Simulation summary

Yttrium on a lattice site (YSi) in silicon (charge 0, spin 1/2, about C1 symmetry, nucleus: Si with 3 Si at 2.32 to 2.35 Å and 1 Y at 2.80 Å, part of the defect and with the most spin) was studied in HSE06 (remark: sensitive to the k-mesh; rough, as it's sensitive to the k-mesh; the isotropic part lacks core polarization), where its ²⁹Si isotropic hf coupling (Axx + Ayy + Azz)/3 equals -304 MHz and its anisotropic part b of the silicon-29 hyperfine interaction (where A∥ = a + 2b) equals -41.1 MHz.

Within r²SCAN on HSE06 geometries, Mn on Si's site in 4H-SiC (P63mc) (4H polytype, charge -2, spin 5/2, on the hexagonal site of Si, about C3v symmetry, nucleus: Si with 4 C at 1.82 to 1.90 Å, 3.08 Å from the atom with the most spin, mean of 9 alike) (remark: the isotropic part lacks core polarization) is found to have a ²⁹Si isotropic hf coupling (Axx + Ayy + Azz)/3 of -6.39 MHz and an anisotropic part b of the silicon-29 hyperfine interaction (where A∥ = a + 2b) of -0.43 MHz.